DFT results

## gaseous IrF2Cl, name: chlorodifluoroiridium
r²SCAN-D4//ωB97X-D3(BJ) results
remark: not checked against measurements; a ground state's spin is unsure
adiabatic ionization energy: 10.06 eV
adiabatic electron affinity: 2.83 eV
anion vertical detachment energy: 3.07 eV

## gaseous BCl(NMe2)2, name: chlorobis(dimethylamino)borane
PBE0-D3(BJ)//ωB97X-D3(BJ) results
remark: not checked against measurements
adiabatic ionization energy: 7.80 eV

## gaseous PdOBr, name: bromooxopalladium
B2GP-PLYP-D3(BJ)//ωB97X-D3(BJ) results
remark: not checked against measurements; a ground state's spin is unsure
adiabatic ionization energy: 10.13 eV

## gaseous LaFCl2, name: dichlorofluorolanthanum
ωB97M-V//ωB97X-D3(BJ) results
remark: not checked against measurements
adiabatic ionization energy: 9.98 eV
vertical electron affinity: 1.03 eV
adiabatic electron affinity: 1.10 eV
anion vertical detachment energy: 1.28 eV

## gaseous CF3CF2CH2O
ωB97M-V//ωB97X-D3(BJ) results
remark: not checked against measurements
adiabatic ionization energy (the cation is rearranged): 7.76 eV

## gaseous InCl2(NEtMe), name: dichloro(ethylmethylamido)indium
PBE0-D3(BJ)//ωB97X-D3(BJ) results
remark: not checked against measurements; the ion is at best metastable
adiabatic ionization energy: 7.79 eV

## gaseous AlF2, name: aluminium difluoride
ωB97M-V//ωB97X-D3(BJ) results
adiabatic ionization energy: 8.57 eV

## gaseous MnBr(CO)4, name: bromotetracarbonylmanganese
ωB97M-V//ωB97X-D3(BJ) results
remark: not checked against measurements; far from the other functionals
adiabatic ionization energy: 7.32 eV

## gaseous InH3(OMe2), name: (dimethyl ether)trihydridoindium
r²SCAN-D4//ωB97X-D3(BJ) results
remark: not checked against measurements; DFT may falsely share the charge between the ion's pieces
adiabatic ionization energy (the cation is rearranged): 8.37 eV

## gaseous BHBr, name: bromohydridoboron
B2GP-PLYP-D3(BJ)//ωB97X-D3(BJ) results
adiabatic ionization energy: 7.42 eV

## gaseous SiF2I, name: difluoroiodosilyl radical
PBE0-D3(BJ)//ωB97X-D3(BJ) results
adiabatic ionization energy: 8.23 eV

## gaseous GaFCl2, name: dichlorofluorogallium
CCSD(T)//ωB97X-D3(BJ) results
remark: not checked against measurements
adiabatic ionization energy: 11.83 eV
vertical electron affinity: 0.50 eV
adiabatic electron affinity: 1.83 eV
anion vertical detachment energy: 3.21 eV

## gaseous GeH(iPr), name: hydrido(isopropyl)germanium
ωB97M-V//ωB97X-D3(BJ) results
remark: not checked against measurements
adiabatic ionization energy: 7.92 eV

## gaseous Co(C2H4), name: (ethylene)cobalt
PBE0-D3(BJ)//ωB97X-D3(BJ) results
remark: not checked against measurements; a ground state's spin is unsure
adiabatic ionization energy: 6.09 eV
vertical electron affinity: 0.38 eV
adiabatic electron affinity: 0.45 eV
anion vertical detachment energy: 0.42 eV

## gaseous Mo(allyl)3, name: tris(allyl)molybdenum
B2GP-PLYP-D3(BJ)//ωB97X-D3(BJ) results
remark: not checked against measurements; a ground state's spin is unsure
adiabatic ionization energy: 6.21 eV

## gaseous WO3, name: tungsten trioxide
B2GP-PLYP-D3(BJ)//ωB97X-D3(BJ) results
remark: not checked against measurements
adiabatic ionization energy: 11.14 eV
vertical electron affinity: 3.07 eV
adiabatic electron affinity: 3.28 eV
anion vertical detachment energy: 3.68 eV

## gaseous AlCl3(PH3), name: trichloro(phosphine)aluminium
CCSD(T)//ωB97X-D3(BJ) results
remark: not checked against measurements; DFT may falsely share the charge between the ion's pieces
adiabatic ionization energy (the cation is in loosely held pieces): 10.03 eV

## gaseous WF5(OEt), name: ethoxopentafluorotungsten
r²SCAN-D4//ωB97X-D3(BJ) results
remark: not checked against measurements; the ion is at best metastable
adiabatic ionization energy: 10.56 eV

## gaseous MoOS2, name: oxodisulfidomolybdenum
ωB97M-V//ωB97X-D3(BJ) results
remark: not checked against measurements; unsure, as CCSD(T) disagrees; spin-contaminated
adiabatic ionization energy (the cation is rearranged): 8.13 eV

## gaseous CH3C(CH2)CO
ωB97M-V//ωB97X-D3(BJ) results
remark: not checked against measurements
adiabatic ionization energy: 6.66 eV

## gaseous CBr2I, name: dibromoiodomethyl radical
B2GP-PLYP-D3(BJ)//ωB97X-D3(BJ) results
adiabatic ionization energy: 7.59 eV

## gaseous Mo(C2H4)(CO)2, name: dicarbonyl(ethylene)molybdenum
PBE0-D3(BJ)//ωB97X-D3(BJ) results
remark: not checked against measurements; a ground state's spin is unsure
adiabatic ionization energy: 7.22 eV

## gaseous Rh(CO)2(NO), name: dicarbonyl(nitrosyl)rhodium
CCSD(T)//ωB97X-D3(BJ) results
remark: not checked against measurements; a large triples correction
adiabatic ionization energy: 8.43 eV

## gaseous PMe2(iPr), name: isopropyldimethylphosphine
CCSD(T)//ωB97X-D3(BJ) results
remark: not checked against measurements
adiabatic ionization energy: 7.69 eV

## gaseous ZnMe(NH3), name: ammine(methyl)zinc
ωB97M-V//ωB97X-D3(BJ) results
remark: not checked against measurements
adiabatic ionization energy: 4.94 eV

## gaseous CrOF, name: fluorooxochromium
CCSD(T)//ωB97X-D3(BJ) results
remark: not checked against measurements; spin-contaminated
adiabatic ionization energy: 9.34 eV
anion vertical detachment energy: 1.81 eV

## gaseous Se(SH), name: (sulfanyl)selenium
B2GP-PLYP-D3(BJ)//ωB97X-D3(BJ) results
remark: not checked against measurements; a ground state's spin is unsure
adiabatic ionization energy: 9.04 eV

## gaseous InCl(OEt), name: chloro(ethoxo)indium
PBE0-D3(BJ)//ωB97X-D3(BJ) results
remark: not checked against measurements; the ion is at best metastable
adiabatic ionization energy: 7.56 eV

## gaseous Fe(CO)3(N2), name: tricarbonyl(dinitrogen)iron
r²SCAN-D4//ωB97X-D3(BJ) results
remark: not checked against measurements; a ground state's spin is unsure
adiabatic ionization energy: 7.88 eV

## gaseous GeH3(SiMe3), name: (trimethylsilyl)germane
CCSD(T)//ωB97X-D3(BJ) results
remark: not checked against measurements
adiabatic ionization energy: 8.57 eV

## gaseous SCl2, name: sulfur dichloride
ωB97M-V//ωB97X-D3(BJ) results
adiabatic ionization energy: 9.43 eV
adiabatic electron affinity: 1.95 eV

## gaseous AlH2Me, name: dihydrido(methyl)aluminium
r²SCAN-D4//ωB97X-D3(BJ) results
adiabatic ionization energy: 9.37 eV